Simulation summary

A Br atom (bonded to Si of the surface) of reacted HBr (split into Br (on Si) and H (on Ge)) on bare Si0.5Ge0.5(100) slab with surface dimers buckled in a p(2 × 2) pattern (adsorbed at an areal density of 0.82/nm²) was studied in HSE06 ΔSCF on r2SCAN+rVV10 geometries (remark: not checked against measurements; one random arrangement of the alloy; other products may be lower), where its Br 3d5/2 XPS chemical shift referenced to the Br atom bonded to H in the free HBr molecule equals -3.37 eV. A Br atom (bonded to Ti, and to Ti of the surface; one of 4 alike) of intact adsorbed TiBr4 on bare TiN(100) (coverage 0.86 per nm²) was studied in PBEsol ΔSCF on r2SCAN+rVV10 geometries (remark: not checked against measurements), where its Br 3d5/2 BE shift (after adding the work function of the surface without adsorbates, reference: Br attached to Ti in TiBr4 vapor) equals -3.72 eV.